Calculated properties

1. hydroxylated monoclinic HfO2(-111), with 2.3 terminal OH and 2.3 bridging OH per nm², surface O atom (bonded to 3 Hf, and to Hf of the adsorbate; 1.2 Å below the adsorbate-free surface's top heavy atom) beside the adsorbed product of the step (O)2Hf(NMe2)2* + H2O → (O)2Hf(NMe2)(OH)* + HNMe2 (earlier: Hf(NMe2)4 binds at O-H and loses NMe2 as HNMe2, then the grafted group loses NMe2 as HNMe2 to another O-H), coverage 0.76 per nm²: r2SCAN ΔSCF on r2SCAN+rVV10 geometries (remark: its lab check passed, but had no case like this; the product may have lower forms) O 1s XPS binding energy referred to the vacuum level of the surface before adsorption and calibrated to a single measured peak 535.17 eV, O 1s chemical shift referenced to the substrate's own O 1s line -0.04 eV, initial-state O 1s chemical shift referenced to the substrate signal 0.01 eV, final-state (screening) contribution to the O 1s binding energy shift from the substrate line -0.05 eV
2. wurtzite AlN (space group P63mc), interstitial C, charge +1, spin 1/2, about Cs symmetry, nucleus: Al with 4 N at 1.85 to 1.91 Å, 1.91 Å from the atom with the most spin: PBEsol on HSE06 geometries (remark: the isotropic part lacks core polarization) ²⁷Al isotropic hyperfine coupling constant -2.92 MHz, ²⁷Al anisotropic hyperfine constant b (A∥ = a + 2b) -0.80 MHz
3. an SnS-type monolayer of SnSe, at +4% strain along the armchair axis with the other axis held, relaxed from a polar start: r2SCAN (remark: not checked against measurements) lattice parameter (armchair) 4.793 Å, lattice constant along the zigzag direction 4.158 Å, distance between the top and bottom atomic planes 2.91 Å, off-centre shift of the cations in the armchair direction 0.548 Å, in-plane P_2D 385 pC/m, effective charge from the dipole moment per metal atom divided by its polar displacement 4.4 e
4. Zr(NEtMe)4 adsorbed on TiN(111), with a full layer of O in the places of the next N, non-dissociative adsorption, θ = 0.68 nm⁻²: r2SCAN+rVV10 (remark: an idealized termination; a bond of the surface opens) slab deformation energy 1.48 eV, ΔE_def of the adsorbate 0.78 eV, interaction energy between the deformed adsorbate and the deformed surface -4.42 eV, nonlocal dispersion contribution to the adsorption energy -0.85 eV
5. gas-phase dissociation Rh(C4H6)⁻ → Rh⁻ + 1,3-C4H6, ligand: butadiene: ωB97M-V//ωB97X-D3(BJ) (remark: not checked against measurements; a ground state's spin is unsure; an atom's spin-orbit lowering may be too small) ΔE_diss(0 K) 1.48 eV
6. Ga4Ti2Zr (space group I4/mmm, no. 139), r2SCAN-optimized geometry: PBEsol G/A (ballistic) across (001) 0.743 ×10¹⁵ S/m², G/A (ballistic) across (100) 0.480 ×10¹⁵ S/m², G/A (ballistic) across (110) 0.457 ×10¹⁵ S/m², G/A (ballistic) across (101) 0.634 ×10¹⁵ S/m², G/A (ballistic) across (111) 0.595 ×10¹⁵ S/m²
7. O-deficient, Ba-doped monoclinic Hf0.5Zr0.5O2 (P21/c), 3.12% of cation sites holding Ba and 1.56% of O sites empty for charge neutrality, film constrained in plane to the (111) net of the polar phase, biaxially strained by 0%, own lowest-energy orientation, alloy modeled by one Zr16Hf15BaO63 SQS: PBEsol (remark: not checked against measurements) average ion-clamped dielectric constant ε_∞ 5.10
8. indium monophosphide (space group F-43m, no. 216), APB on (110), translated parallel to the fault from the ideal position, stretched 2% along both in-plane axes: PBEsol on r2SCAN geometries (remark: not checked against measurements) fault energy per unit area 360 mJ/m²
9. reaction MoF6* + H* → MoF5* + HF* on Si-terminated tetragonal MoSi2(112): r2SCAN+rVV10//rev-vdW-DF2 (remark: the same calculation in rev-vdW-DF2 missed its lab check; a much lower path may exist; only an estimate, as no saddle converged; further bonds break past the saddle) activation barrier with respect to the separately adsorbed reactants 2.68 eV
10. one Mg-for-Al substitution 2.3 Å deep in θ-CuAl2(001) with Al termination: r2SCAN+rVV10 on rescaled rev-vdW-DF2 geometries (remark: the same calculation in rev-vdW-DF2 missed its lab check on pure metals) reaction energy ΔE for host + Mg(s) → Mg-substituted host + Al(s) 0.24 eV, segregation energy ΔE_seg referenced to a like site 4.7 Å beneath the surface (negative values favour this site) 0.14 eV
11. SiCl3F(ads) → SiCl2F(ads) + Cl(ads) on Si-terminated C54-phase TiSi2(111): rev-vdW-DF2 (remark: not checked against measurements) ΔE of reaction with adsorbates at infinite separation -0.62 eV
12. rutile TiO2, (101) film at +0.5% biaxial strain, space group P21/c, the ideal rutile cell's axes, single domain at 0 K and fixed strain: LDA (remark: the same calculation in r2SCAN+rVV10 missed its lab check; undoped rutile TiO2 comes out much too soft) smallest principal static dielectric constant ε_s,min 222, intermediate principal static dielectric constant 239, ε_static (largest eigenvalue) 437
13. amorphous Ga-Zn-O with Ga:Zn = 1:5, O atom (bonded to 3 Zn; to 4 Zn without the defect; 3.19 Å from the defect) at an O vacancy (charge +2; the missing O was bonded to 4 Zn; nearest metals Zn at 2.4 Å, Zn at 2.5 Å, Zn at 2.5 Å, Zn at 2.7 Å and Zn at 3.6 Å): r2SCAN (remark: such values missed their lab check; a learned potential made the glass) ¹⁷O QCC (C_Q) 3.59 MHz, EFG tensor asymmetry 0.85
14. monoclinic (P21/c) ZrO2 with Ce on 12.5% of the cation sites, stress-free, one quasi-random Zr28Ce4O64 cell: HSE06 (remark: not checked against measurements) calculated bandgap energy (counting any defect levels) 4.11 eV
15. bare W(110), one impact of a neutral 35 eV Ar atom, incident along the normal, aimed at a point 0.1 Å from the highest W atom, on a line that passes 0.10 Å from W at the top and 1.48 Å from W 2.1 Å below the top, slab at 0 K, depths below the host's highest atom, negative above it: r2SCAN molecular dynamics (remark: one trajectory, not a mean) depth of the projectile at t = 33 fs -1.71 Å, depth of the projectile at t = 40.4 fs -2.36 Å, depth of the projectile at t = 47.6 fs -3.00 Å, depth of the projectile at t = 54.7 fs -3.64 Å
16. H_i in an m-HfO2(001) stack with Ti3AlC(001) electrodes on both sides, 4.1 Å deep in the electrode from interface 1, areal density 7.5×10¹³ cm⁻²: HSE06 (remark: one site in one model; run without spin) Bader charge on H -0.91 e
17. pristine (0001) face of beta-Si3N4, band of the antisymmetric deformation of CH3 bonded to C (mixed with the antisymmetric deformation of CH3 bonded to N; scissor of CH2 bonded to C and N; 10 modes per cell) at the reacting site after the step Hf(NEtMe)4 → Hf(NEtMe)3* + NEtMe*, cell area 1.5 nm²: rev-vdW-DF2 (remark: not checked against measurements; the product may have lower forms) IR band intensity per simulation cell (electric field along the surface normal) 24 km/mol
18. bulk Ge (Fd-3m) containing In_Ge defects at a site fraction of 1.56% (6.8×10²⁰ cm⁻³), periodic neutral impurities, r2SCAN lattice of the undoped host, spin-orbit coupling neglected, conduction band minimum taken at the L point: LAK on r2SCAN geometries (remark: not checked against measurements) p/N_A 1
19. low-density a-InGaZnO4 (ρ = 5.24 g/cm³), O atom (bonded to 1 In, 1 Ga and 1 Zn; 3.79 Å from the defect) at interstitial H (charge -1; as H on metal; nearest metals In at 1.8 Å, In at 1.9 Å, Zn at 2.8 Å, Zn at 3.0 Å and Zn at 3.3 Å): LAK on r2SCAN geometries (remark: such values missed their lab check; a learned potential made the glass; usually not the lowest form at this charge; includes a lasting rearrangement of the glass; the sign means little, as η is near 1) ¹⁷O QCC (C_Q) -4.33 MHz
20. ditantalum silicide (space group I4/mcm, no. 140), point defect Si_Ta: RPBE + dilute-defect thermodynamics with r2SCAN vibrations (remark: not checked against measurements) log10 c_eq (per lattice site) at 400 °C, stoichiometric composition -16.8, log10 of the equilibrium defect concentration per lattice site at 400 °C with 0.2 at.% excess Si -2.7, log10 of the equilibrium defect concentration per lattice site at 400 °C with 0.2 at.% excess Ta -36.6
21. wurtzite cadmium(II) sulfide, point defect Al_i: HSE06 (remark: a further charge may be stable; a lower state may be missing; the guest may have taken a host atom's site; this method missed its lab check) q_max (stable charge states) 3 e
22. amorphous indium gallium zinc oxide with an atomic ratio of In:Ga:Zn = 2:3:1, O atom (bonded to 2 In, 1 Ga and 1 Zn; 2.75 Å from the defect) at interstitial H (charge -1; as H on metal; nearest metals Ga at 1.6 Å, In at 2.2 Å, Ga at 3.0 Å, Zn at 3.0 Å and Ga at 3.3 Å): r2SCAN (remark: not checked against measurements; a learned potential made the glass; usually not the lowest form at this charge; includes a lasting rearrangement of the glass; without the cell's charged background, about 0.2 eV higher per unit of positive charge; with the core hole its sign may differ) O 1s XPS binding energy shift (initial-state approximation) referenced to the mean of all O sites in the defect-free film -0.13 eV, O 1s binding energy shift in the initial-state approximation, relative to the same atom without the defect -0.07 eV
23. zinc-blende gallium(III) antimonide (space group F-43m, no. 216), point defect H_i, using elemental reference phases for the atomic chemical potentials: HSE06 (remark: an unsure finite-size correction; not checked against measurements) formation energy (E_F = E_g/2) 1.47 eV, stable charge state q at midgap E_F 1 e, formation energy at the VBM for charge state +1 1.03 eV, formation energy at the VBM for charge state -1 1.92 eV
24. beta-gallia (space group C2/m, no. 12), point defect Cl_i, at the global minimum of its migration energy profile: PBEsol (remark: a rival form or path lies close; not checked against measurements) defect relaxation volume in charge state +1 at E_F = E_VBM 19.2 Å³, relaxation volume in charge state +1 with the Fermi level at the conduction band minimum 26.5 Å³
25. S_ad on free-standing puckered single-layer SnS: r2SCAN+rVV10 (remark: one charge is never the lowest in HSE06 (negative U); such values missed their lab check) (+1/0) donor level above the valence band -0.14 eV, (+1/0) donor level below the conduction band 2.01 eV, charge-state transition energy E(+1/0) on the absolute vacuum scale -5.10 eV, (0/−1) acceptor level above the valence band 1.51 eV, (0/−1) acceptor level below the conduction band 0.36 eV, charge-state transition energy E(0/-1) on the absolute vacuum scale -3.45 eV
26. cyclo-C(CH2CH3)(O)CHCHCHCH adsorbed on Ni(111): r2SCAN+rVV10//rev-vdW-DF2 (remark: the same calculation in rev-vdW-DF2 missed its lab check) formation energy referenced to gas-phase CH4, H2O and H2 6.80 eV
27. gaseous GeH2(NMe2)2, name: bis(dimethylamino)germane: r2SCAN-D4//ωB97X-D3(BJ) (remark: not checked against measurements) vertical IE 7.44 eV, adiabatic ionisation potential (AIP) 7.19 eV
28. single gas-phase pair of neutral I and Pt atoms, lowest-energy electronic solution found, head-on encounter, energy as E_CM: scalar-relativistic PBE0 (remark: not checked against measurements; lacks spin-orbit coupling, which matters here) distance of closest approach at 1 eV 1.937 Å, distance of closest approach at 3 eV 1.867 Å, distance of closest approach at 10 eV 1.720 Å, distance of closest approach at 30 eV 1.523 Å, distance of closest approach at 100 eV 1.269 Å
29. adlayer of dmbd on Al-terminated RuAl(100), 1.07 nm² cell, dmbd: 2,3-dimethylbutadiene: RPBE//rev-vdW-DF2 (remark: not checked against measurements) average chemisorption or physisorption energy per adsorbate at 0.9 per nm², negative if bound -0.90 eV, average chemisorption or physisorption energy per adsorbate at 1.9 per nm², negative if bound -0.53 eV, average chemisorption or physisorption energy per adsorbate at 2.8 per nm², negative if bound -0.16 eV
30. amorphous Ga-Zn-O with Ga:Zn = 1:1, Ga atom (neighbours O at 1.82, 1.83, 1.86 and 1.90 Å; nearest metal Ga at 3.10 Å; 4.42 Å from the defect) at an O vacancy holding one H (charge 0; as H on metal; the missing O was bonded to 2 Ga and 1 Zn; nearest metals Ga at 1.6 Å, Ga at 1.9 Å, Zn at 2.5 Å, Zn at 3.0 Å and Zn at 3.3 Å): LAK on r2SCAN geometries (remark: not checked against measurements; a learned potential made the glass; the isotropic part lacks core polarization; this form is never the stable one in HSE06) ⁶⁹Ga isotropic HFC constant 23.1 MHz, smallest-magnitude principal value of the ⁶⁹Ga hyperfine tensor 21.6 MHz, principal ⁶⁹Ga HFCC (middle in magnitude) 21.9 MHz, largest-magnitude ⁶⁹Ga A-tensor principal component 25.8 MHz
31. vitreous SiO2, one CH4 molecule, at the transition state in the bottleneck of one simulation cell, within a ring of 9 Si and 9 O, centered 2.05 Å from the nearest atom of the unperturbed glass, shortest contact H···O 1.96 Å: r2SCAN+rVV10 (remark: a learned potential made the glass) largest harmonic wavenumber of the guest species with the host immobilized 3290 cm^-1, 2nd highest harmonic frequency of the guest (host atoms fixed) 3210 cm^-1, 3rd highest harmonic frequency of the guest (host atoms fixed) 3200 cm^-1, harmonic vibrational frequency of the guest's 4th highest mode with the glass atoms frozen 3080 cm^-1, harmonic vibrational frequency of the guest's 5th highest mode with the glass atoms frozen 1600 cm^-1, harmonic vibrational frequency of the guest's 6th highest mode with the glass atoms frozen 1560 cm^-1
32. nitrogen-on-oxygen substitutional defect in amorphous indium-gallium-zinc oxide (In:Ga:Zn molar ratio of 3:1:2), nearest neighbors of the original O atom: Ga (1.85 Å), Zn (2.02 Å), Zn (2.05 Å), In (2.11 Å), E_F = E_C, vs. ½N2 and ½O2: r2SCAN (remark: a learned potential made the glass; not checked against measurements, and a related check on crystals missed; a single hole may be bound too weakly; one site in one model) energy of formation for charge state 0 4.73 eV